Within r2SCAN molecular dynamics, one impact of a neutral 25 eV He atom on uncovered W(100) substrate (incident along the normal, on a line that passes 0.53 Å from W at the top and 1.73 Å from W 1.5 Å below the top, slab at 0 K) (remark: not checked against measurements; one trajectory, not a mean) is found to have a number of ruptured substrate bonds in the final configuration of 0.00.

Within r2SCAN molecular dynamics, one impact of a neutral 25 eV Ar atom on amorphous SiO2 with 1.4 free OH per nm² (incident along the normal, aimed at a point 0.1 Å from the highest Si atom, on a line that passes 1.28 Å from O at the top and 1.96 Å from H 0.1 Å above the top, slab at 0 K) (remark: not checked against measurements; a longer run might end differently; one trajectory, not a mean; a learned potential made the glass) is found to have a number of ruptured substrate bonds in the final configuration of 0.00.

One impact of a neutral 50 eV Ar atom on clean Si(100)-p(2×2) with buckled dimers (impact along the surface normal, target point offset 0.1 Å from the highest Si, lateral distances 0.10 Å to top Si and 1.82 Å to subsurface Si (1.4 Å deep), substrate temperature 0 K) was studied in r2SCAN molecular dynamics (remark: not checked against measurements; a longer run might end differently; one trajectory, not a mean), where its number of the slab's bonds left broken (between the atoms that remain, after relaxing) equals 10 and its number of new bonds in the slab (between the atoms that remain, after relaxing) equals 17.

Within RPBE molecular dynamics, one impact of a neutral 15 eV Ar atom on rearranged form of amorphous Si3N4 with NH2 and NH (incident along the normal, aimed at a point 0.1 Å from the middle of the widest gap between the top atoms, on a line that passes 1.87 Å from H 2.1 Å below the top and 0.54 Å from N 3.1 Å below the top, slab at 0 K) (remark: not checked against measurements; one trajectory, not a mean; a learned potential made the glass) is found to have a number of the slab's bonds left broken (between the atoms that remain, after relaxing) of 0.00.

Within PBEsol molecular dynamics, one impact of a neutral 30 eV Ar atom on graphite(0001) (incident along the normal, aimed at a point 0.1 Å from the middle of the widest gap between the top atoms, on a line that passes 1.32 Å from C at the top and 1.36 Å from C at the top, slab at 0 K) (remark: not checked against measurements; one trajectory, not a mean) is found to have a number of ruptured substrate bonds in the final configuration of 0.00.

Within r2SCAN molecular dynamics, one impact of a neutral 4 eV Xe atom on bare Pt(111) (incident at 45° from the normal, on a line that passes 1.71 Å from Pt at the top and 0.47 Å from Pt at the top, slab at 0 K) (remark: not checked against measurements; one trajectory, not a mean) is found to have a number of ruptured substrate bonds in the final configuration of 0.00.

One impact of a neutral 25 eV Ar atom on uncovered Cu(111) substrate (impact along the surface normal, target point offset 0.1 Å from the highest Cu, lateral distances 0.10 Å to top Cu and 1.36 Å to subsurface Cu (2.1 Å deep), substrate temperature 0 K) was studied in r2SCAN molecular dynamics (remark: not checked against measurements; a longer run might end differently; one trajectory, not a mean), where its number of ruptured substrate bonds in the final configuration equals 0.00.

Within r2SCAN molecular dynamics, one impact of a neutral 50 eV Ar atom on HfO2(-111) (monoclinic, clean surface) (incident along the normal, on a line that passes 0.83 Å from O 1.0 Å below the top and 1.46 Å from Hf 1.5 Å below the top, slab at 0 K) (remark: not checked against measurements; one trajectory, not a mean) is found to have a number of the slab's bonds left broken (between the atoms that remain, after relaxing) of 5 and a number of new bonds in the slab (between the atoms that remain, after relaxing) of 4.

Within r2SCAN molecular dynamics, one impact of a neutral 25 eV Cl atom on bare Ru(0001) (incident along the normal, aimed at a point 0.1 Å from the highest Ru atom, on a line that passes 0.10 Å from Ru at the top and 1.48 Å from Ru 2.0 Å below the top, slab at 0 K) (remark: not checked against measurements; one trajectory, not a mean) is found to have a number of ruptured substrate bonds in the final configuration of 0.00.

Within r2SCAN molecular dynamics, one impact of a neutral 15 eV Ar atom on uncovered Mo(110) substrate (impact along the surface normal, target point offset 0.1 Å from the highest Mo, lateral distances 0.10 Å to top Mo and 1.47 Å to subsurface Mo (2.1 Å deep), substrate temperature 0 K) (remark: not checked against measurements; one trajectory, not a mean) is found to have a number of ruptured substrate bonds in the final configuration of 0.00.

Within r2SCAN molecular dynamics, one impact of a neutral 35 eV Ar atom on (100) face of MgO with no adsorbed species (incident along the normal, on a line that passes 1.09 Å from O at the top and 1.11 Å from Mg at the top, slab at 0 K) (remark: not checked against measurements; one trajectory, not a mean) is found to have a number of ruptured substrate bonds in the final configuration of 0.00.

One impact of a neutral 25 eV Ar atom on MoS2 in the monolayer limit (incident along the normal, on a line that passes 0.98 Å from S at the top and 1.12 Å from Mo 1.6 Å below the top, slab at 0 K) was studied in r2SCAN molecular dynamics (remark: not checked against measurements; a longer run might end differently; one trajectory, not a mean), where its number of ruptured substrate bonds in the final configuration equals 0.00.